Computed values

rutile germanium(IV) oxide, Ir incorporated on the Ge sublattice (IrGe), net spin 2 μB at charge +1 and 1 μB at charge 0 | r²SCAN (remark: such barriers missed their lab check, and real ones can be far lower) | classical capture barrier from the configuration-coordinate curves (electron capture at charge +1) 0.36 eV | Marcus capture barrier (electron capture at charge +1) 0.37 eV | classical capture barrier from the configuration-coordinate curves (hole capture at charge 0) 0.01 eV | Marcus capture barrier (hole capture at charge 0) 0.01 eV
uncovered (0001) face of cobalt, C atom (bonded to 2 H and 2 C; one of 2 alike) of intact adsorbed BuOH, coverage 1.19 per nm² | r2SCAN+rVV10 | bond length C-H 1.10 Å | bond length C-C 1.52 Å | height above the adsorbate-free surface's top heavy atom 3.5 Å
Si0.5Ge0.5(100)-(2×1), with one H on each dimer atom, then modified (added O: 6.5 per nm²), recoil ejection of SiH from the surface, kick along the outward normal to the group SiH as a whole, which has 3 Si-O bonds to the surface and whose Si lies 1.21 Å below the highest atom, 1.22 nm² cell at 0 K, one trajectory after a recoil of 19.42 eV, the departing fragment being the kicked atoms with any ligands that hung on them, less any that have broken away | r2SCAN molecular dynamics | magnetic moment within the departing fragment's atomic spheres (at 4.81 fs) 0.00 μB | magnetic moment within the departing fragment's atomic spheres (at 9.77 fs) 0.00 μB | magnetic moment within the departing fragment's atomic spheres (at 16.8 fs) 0.22 μB | magnetic moment within the departing fragment's atomic spheres (at 25.07 fs) 0.32 μB | magnetic moment within the departing fragment's atomic spheres (at 47.26 fs) 0.30 μB
an O vacancy with added Cl near the interface of Al2O3 on As-terminated In0.5Ga0.5As(001), 1.0 Å into the amorphous Al2O3 from interface 1, the upper As-terminated (001) face of In0.5Ga0.5As against Al2O3 | HSE (remark: one site in one model; includes a wider rearrangement of the stack; not checked against measurements) | passivation reaction energy (negative if exothermic) exchanging atoms with Cl2 molecules (Fermi level at mid-gap of In0.5Ga0.5As) -0.89 eV | passivation reaction energy (negative if exothermic) from HCl, releasing 1/2 H2 (Fermi level at mid-gap of In0.5Ga0.5As) 0.09 eV
short-circuited TiN(111)/Al0.67Sc0.33N(0001)/TiN(111) capacitor with a wurtzite film and Ti-terminated electrodes, 8 cation planes thick, ordered alloy with zigzag chains of the rarer cation, rock-salt TiN strained to fit the film, abrupt single-domain model, with 1/3 N removed and 1/3 O added for each outermost cation at its top interface, polarized away from the top interface | TASK on r2SCAN+rVV10 geometries (remark: the same calculation in HSE06 missed its lab check; the electrode is strained by up to 5.6%) | electron barrier (interface that the polarization points away from) 0.65 eV | electron barrier (interface that the polarization points toward) 2.14 eV | hole barrier (interface that the polarization points away from) 3.43 eV | hole barrier (interface that the polarization points toward) 1.93 eV
a free-standing (112) film of 7 cation layers cut from tetragonal (P42/nmc) HfO2, indexed on a 3.6 × 3.6 × 5.2 Å cell, bare | one-shot HSE06 on r2SCAN+rVV10 orbitals and geometries (remark: this method missed its lab check; the k-mesh can miss a band edge) | ionisation energy (from the bulk band edge, mean of both faces) 7.93 eV
hydroxylated anatase TiO2(001), with 4.7 terminal OH per nm², C atom (in C2H6Al; bonded to 3 H and Al; C-Al 1.97 Å) of the adsorbed product of the step O-H* + AlMe3 → O-AlMe2* + CH4, coverage 0.78 per nm² | PBEsol ΔSCF on r2SCAN+rVV10 geometries (remark: not checked against measurements; the real surface's full reconstruction is left out; the product may have lower forms) | core-level C 1s binding-energy shift (relative to C bonded to 3 H and Al in gaseous AlMe3) -1.09 eV
rutile tin(IV) oxide (P42/mnm, #136), Cd incorporated on the Sn sublattice (CdSn), charge -1, spin 1/2, about C2h symmetry, nucleus: Sn with 6 O at 2.01 to 2.08 Å, 3.63 Å from the atom with the most spin, mean of 4 alike | HSE | net spin on the atom (in its Voronoi cell) -0.001 electrons | net s spin on the atom (in its PAW sphere) -0.002 electrons | net p spin on the atom (in its PAW sphere) -0.001 electrons | net d spin on the atom (in its PAW sphere) 0.002 electrons
gas-phase ion-pair formation e⁻ + CoCp(C4H6) → CoCp⁻ + 1,3-C4H6⁺ + e⁻, ligand: butadiene | r2SCAN-D4//ωB97X-D3(BJ) (remark: not checked against measurements; the double hybrid and the other functionals disagree; a structure keeps a stray imaginary mode) | thermochemical threshold energy at 0 K 10.76 eV
β-Si3N4 (P63/m), Al on Si's site next to Hf on Si's site, charge 0, spin 1/2, about Cs symmetry, nucleus: Si with 4 N at 1.71 to 1.72 Å, 1.72 Å from the atom with the most spin | PBEsol on HSE06 geometries (remark: the isotropic part lacks core polarization) | isotropic ²⁹Si hyperfine coupling a 16.0 MHz | axial ²⁹Si hyperfine coupling b (A∥ = a + 2b) 0.38 MHz
non-polar orthorhombic (Pbcn) HfO2 with Ti on 12.5% of the cation sites, clamped to the polar phase's (001) plane at -2% biaxial strain, in its own lowest orientation, one quasi-random Hf28Ti4O64 cell | GGA-PBEsol (remark: not checked against measurements) | energy relative to the polar Pca21 film -9.5 meV per formula unit
SiC (carborundum) (F-43m, #216), Cr on Si's site at the Si core of the Lomer edge dislocation, Burgers vector 1/2⟨110⟩, line along ⟨110⟩, glide plane (001), core structure: 5/7 ring, one defect per 12.3 Å of line | r²SCAN (remark: not checked against measurements; the crystal between the cell's cores is strongly sheared) | transition level above the bulk valence band (0/-1, at the core) 1.40 eV | transition level above the bulk valence band (+1/0, in the bulk) 0.07 eV